When the As_Ge defect in GeSi₄C (space group P3m1, No. 156) (1-in-4 replacement) is calculated with DFT (LDA) (remark: doubtful: it includes the strain energy of another functional's geometry), the energy of substitution is 0.26 eV.
When the Ge_Ga defect in tetragonal GaAgS₂ (1-in-8 replacement) is calculated with PET-OMat-S (machine-learned potential), the energy of substitution is 1.62 eV.
When the Ti_Nb defect in NbHfCN (space group R3m, No. 160) (1-in-7 replacement) is calculated with DFT (PBE), the energy of substitution is -0.86 eV.
When W substituting for Nb in NbMoCN (space group P3m1) (1 in 9) is calculated with DFT (r2SCAN) (remark: doubtful: it includes the strain energy of another functional's geometry), the energy of substitution is 0.74 eV.